Simulation summary

crystal  system  functional  remark  log10 kb (s⁻¹ per site, unit coverages) at 300 °C
dissociation of adsorbed NH₃ into adsorbed NH₂ and H on NH-precovered Mo(110) (7.1 NH per nm²)  lateral cell area: 1.12 nm²  harmonic transition-state theory on r2SCAN+rVV10//rev-vdW-DF2  the same calculation in rev-vdW-DF2 missed its lab check on clean surfaces' barriers; the layer has a lower arrangement that the search missed; counts from the reactant's rearranged layer; the search may have missed a lower arrangement of the layer  -0.3
reaction HCOOH* → HCO* + OH* on Ru(0001) precovered with 1.3 (EtCp) per nm²  lateral cell area: 1.59 nm²  harmonic transition-state theory on RPBE//rev-vdW-DF2  an adsorbed state may be short-lived  6.6
reaction SiH3SiHSiH3* → SiH3SiH* + SiH3* on Mo/Si-terminated tetragonal MoSi2(110)  -  harmonic transition-state theory on RPBE//rev-vdW-DF2  -  8.9